Simulation summary

rVV10 run on SnHfSSe3 (P3m1, No. 156) finished: bulk elastic modulus = 36 GPa
PET-OMAD-S (machine-learned potential) run on Cd3Zn3S2Te4 (P3m1, No. 156) finished: bulk elastic modulus = 49 GPa